Computed values

With B3LYP-D4/C-PCM with no outer waters, we obtain for aqueous-phase [Zn(C6H6NO6)(H2O)2]− (distorted octahedral, singlet, ligand bound by 1 amine N and 3 carboxyl O; ligand, in any protonation state: nitrilotriacetate) a shortest zinc–carboxyl oxygen bond length of 2.075 Å, a length of the longest zinc–carboxyl oxygen bond of 2.089 Å, a Zn–N(amine) bond length of 2.196 Å, a r_min(Zn–O_water) of 2.118 Å and a length of the longest zinc–water bond of 2.210 Å.